Simulation summary

Crystal & Case & Functional & Remark & Result \\
\hline
α-cristobalite SiO2(101) with 4.9 single silanols per nm² & band of the O-H stretch of weakly hydrogen-bonded OH bonded to Si (the higher in wavenumber of 2 such; 2 modes per cell) at the reacting site before the step O-H* + SiMe2(NMe2)2 → O-SiMe2(NMe2)* + HNMe2, 1.6 nm² cell & rev-vdW-DF2 & - & average bond length for the stretching mode 0.976 Å \\
clean Si(001)-2×1 & band of the Ge-H stretch of GeH bonded to Ge and two Si (one mode per cell) at the reacting site after the step Ge2H6(g) → Ge2H5* + H* (at the two atoms of one dimer (bare Ge and bare Ge)), 2.4 nm² cell & PBEsol & the product may have lower forms & average bond length for the stretching mode 1.549 Å \\
Ru(0001) (clean) & band of the antisymmetric Ti-Cl stretch of Cl bonded to Ru and Ti (one mode per cell) at the reacting site before the step TiCl2* → TiCl* + Cl* (earlier: TiCl4 dissociates at its bond to Cl, then the fragment gives Cl to the face), 1.0 nm² cell & PBEsol & - & average bond length for the stretching mode 2.319 Å \\
β-Si₃N₄(0001) with OH and NH coverages of 6.0 and 6.0 nm⁻² & band of the O-H stretch of hydrogen-bonded OH bonded to Si (one mode per cell) at the reacting site after the step O-H* + HfCl4 → O-HfCl3* + HCl, 1.5 nm² cell & HSE06-D3(BJ) & the product may have lower forms & average bond length for the stretching mode 0.964 Å \\
aminated monoclinic HfO₂(001) with surface densities of 3.8 bridging NH₂/nm² and 3.8 bridging OH/nm² & band of the antisymmetric N-H stretch of NH2 bonded to two Hf (one mode per cell) at the reacting site before the step N-H* + SiMe3(NMe2) → N-SiMe3* + HNMe2, 1.1 nm² cell & r2SCAN+rVV10 & - & average bond length for the stretching mode 1.014 Å; longitudinal Cartesian force constant between the bonded atoms 40.9 eV/Å² \\
Ir(111), with a quarter layer of O in fcc hollows (2×2) & band of the antisymmetric Ir-O stretch of O bonded to two Ir and Ru (one mode per cell) at the reacting site after the step RuCp2 → Ru(C5H5)* + C5H5*, 1.0 nm² cell & rev-vdW-DF2 & the product may have lower forms & average bond length for the stretching mode 2.115 Å \\
W(110)-(2×1)-O with O in threefold hollows at half-monolayer coverage & band of the W-O stretch of O bonded to Hf and three W (the 3rd highest in wavenumber of 3 such; one mode per cell) at the reacting site after the step HfCl4 → HfCl3* + Cl*, 1.1 nm² cell & rev-vdW-DF2 & the product may have lower forms & average bond length for the stretching mode 2.266 Å \\